crystal	space group	system	method	remark	result
rhombohedral C2CoLiO6	R-3, no. 148	-	GGA-PBEsol	-	second-order elastic constant C13 31.37 GPa; second-order elastic constant C33 114.2 GPa; second-order elastic constant C44 30.89 GPa; ν_VRH 0.228; polycrystalline longitudinal elastic wave velocity vl 6.802 km/s; polycrystalline transverse sound velocity 4.037 km/s
ZrWN2	P-6	-	MACE-MPA-0 (machine-learned potential)	-	mean atomic volume 12 Å^3/atom
MnPd	P4/mmm	at 3 GPa	PBEsol+SOC	not the ground state	magnetic moment 2.2 μB per atom
monoclinic HfSe6V2	C2/m, no. 12	on the lattice of HfPt2Se6	HSE	-	magnetic moment 0.2 μB per atom
triclinic C14H6Br2O2	P-1, no. 2	at 8 GPa	MGGAC	doubtful	directionally averaged hole effective mass (harmonic mean) 3.949 mₑ
trigonal O6SrTeW	P3, no. 143	-	r²SCAN	doubtful: two programs disagree under PBEsol	electron effective mass 2.04 mₑ
Pd5Cu	P-62m	-	HSEsol	-	density of states within about 0.2 eV of the Fermi energy 1.222 states/eV per atom
monoclinic CoCu2Ni4	C2/m, no. 12	-	PET-OMat-S (machine-learned potential)	-	mean atomic volume 11 Å^3/atom
rhombohedral AgCuSn6	R-3, no. 148	-	r²SCAN	-	density of states within about 0.2 eV of the Fermi energy 0.427 states/eV per atom; GH 12.95 GPa; Young's modulus E in the Hill approximation 36.19 GPa; second-order elastic constant C11 83.38 GPa; second-order elastic constant C12 55.84 GPa; second-order elastic constant C13 48.95 GPa
cubic AlCdCoRh	F-43m, no. 216	-	MACE-MPA-0 (machine-learned potential)	-	polycrystalline longitudinal elastic wave velocity vl 5.193 km/s; polycrystalline transverse sound velocity 2.610 km/s; Debye temperature from elastic constants 356.9 K
FePt4Zn	P4/mmm	-	HSE	-	magnetic moment 0.7 μB per atom
tetragonal Pd4SbSn	P4mm, no. 99	-	OFR2	-	calculated band gap Eg 0.0 eV
orthorhombic Al2C2Cr3	Cmmm, no. 65	on the lattice of Cr3Al2B2	GGA-PBEsol	-	mean distance to the closest neighbouring atom 2.122 Å; mean distance between the carbon site and the 2 closest atoms 1.771 Å
trigonal Cl2Fr3H	P-3m1, no. 164	-	GGA-PBEsol	-	GH 6.07 GPa; Young's modulus E in the Hill approximation 15.52 GPa; second-order elastic constant C11 18.28 GPa; second-order elastic constant C12 6.62 GPa; second-order elastic constant C13 9.41 GPa
BaAg2InSe4	I-42m	-	PET-OMAD-S (machine-learned potential)	-	mean atomic volume 26 Å^3/atom
BaPdBi2	Cmcm	-	r²SCAN	-	E_form -0.8 eV/atom
tetragonal Al2Co2IrMn2Pd	P-4m2, no. 115	-	GGA-PBEsol	-	density of states within about 0.4 eV of the Fermi energy 0.438 states/eV per atom; spin polarization near EF 48.90 %; largest single-site spin moment (m_max) 3.190 Bohr magnetons
MgPtO3	P6322	-	r2SCAN+D3(BJ)	doubtful	directionally averaged hole effective mass (harmonic mean) 2.710 mₑ
monoclinic BiIn2LaSe4	P2/m, no. 10	-	LAK	doubtful	electron effective mass 0.22 mₑ
monoclinic CsIn2KO2	Cm, no. 8	-	r²SCAN	-	electron effective mass 0.51 mₑ
Cr2Rh3	I4/mmm	-	r²SCAN	-	a-axis length 2.651 Å; unit cell dimension c 18.27 Å; density 10.67 g/cm³; mean distance to the closest neighbouring atom 2.551 Å; shortest Rh nearest-neighbour distance 2.535 Å; first-shell Rh bond distance (max.) 2.802 Å
monoclinic Cr2Ga2S5Se	Cm, no. 8	spins ferromagnetic	rev-vdW-DF2	-	mean atomic volume 20 Å^3/atom
tetragonal C5Si3Zr2	I-4m2, no. 119	-	SCAN	-	density of states within about 0.2 eV of the Fermi energy 0.082 states/eV per atom
orthorhombic SeTe2Zn3	C222, no. 21	+0.75% biaxial strain in the (001) plane	GLLB-SC	-	calculated band gap Eg 0.6 eV
Mg5Se4Te	R3m	-	AM05	doubtful: it includes the strain energy of another functional's geometry	E_form -1.1 eV/atom
monoclinic AlCl6Sb	C2/m, no. 12	-	rev-vdW-DF2	doubtful	electron effective mass 3.27 mₑ
orthorhombic AlAsB3Sb3	Pmm2, no. 25	-	SCAN+rVV10	-	E_form 0.3 eV/atom
hexagonal CoPtSi	P63/mmc, no. 194	-	r²SCAN	-	density of states within about 0.2 eV of the Fermi energy 0.548 states/eV per atom
monoclinic Br3CF3Ge	C2/m, no. 12	-	rVV10	without LO-TO splitting	highest optical phonon frequency at Γ 1057 cm^-1
tetragonal AuK5O2Pt	P4/mmm, no. 123	-	GAM	-	bulk modulus B0 21 GPa
orthorhombic Ba2F12HfZr	C222, no. 21	+1.5% biaxial strain in the (100) plane, other dimensions held	GGA-PBEsol	doubtful: two programs disagree under PBEsol	elastic strain energy 2.942 meV per atom
rhombohedral C5MoSi3Ta	R3m, no. 160	-	HSE	-	calculated band gap Eg 0.0 eV